DFT results

[rev-vdW-DF2] Ca₃Cu₂Zn₂Sb₄ (P3̄m1), Li substitutional on Zn, sublattice concentration 1/6: mean density of states in a window of roughly ±0.4 eV centred on E_F = 0.145 states/eV per atom
[SG4] Ag₂Nb₂SeS₅ (Cm) (remark: doubtful: it includes the strain energy of another functional's geometry): mixing energy relative to AgNbSe₃ and AgNbS₃ in the Cmcm structure = -0.386 meV per atom
[vdW-DF-cx] LuCuAs₂ (P4/nmm): mean density of states in a window of roughly ±0.4 eV centred on E_F = 0.238 states/eV per atom
[HSEsol] In₂Te, (100) surface slab, roughly 9 angstroms thick (remark: doubtful): workfunction = 4.21 eV